Simulation summary

Pd$_8$In in No. 139 by DFT-PBE → total magnetic moment per atom 0.0 μ_B/atom
Pb$_3$Bi$_2$Te$_6$ in No. 166 by DFT-r2SCAN → total magnetic moment per atom 0.0 μ_B/atom
Hf9S in P-6m2 by r²SCAN+rVV10 → total magnetic moment per atom 0.0 μ_B/atom
CsKPb$_2$F$_6$ in No. 121 by DFT-r2SCAN → total magnetic moment per atom 0.0 μ_B/atom
Y$_2$Th$_2$O$_7$ in No. 166 by DFT-r2SCAN → total magnetic moment per atom 0.0 μ_B/atom
KHB$_2$O$_4$ in No. 1 by DFT-HSE06 → total magnetic moment per atom 0.0 μ_B/atom
cesium tin fluoride (CsSnF$_3$) in No. 63 by rev-vdW-DF2 → total magnetic moment per atom 0.0 μ_B/atom
CuBeI$_3$ in No. 20 by r²SCAN+rVV10 → total magnetic moment per atom 0.0 μ_B/atom
LiBaAsP$_6$ in No. 146 by DFT-r2SCAN → total magnetic moment per atom 0.0 μ_B/atom
CdCl2-type cadmium bromide by r²SCAN+rVV10 → total magnetic moment per atom 0.0 μ_B/atom
Mn3ReO6 in P21/c by r²SCAN+rVV10 → total magnetic moment per atom 0.1 μ_B/atom
SrCaFe2O4 in I-42m by r²SCAN+U+rVV10 → total magnetic moment per atom 0.0 μ_B/atom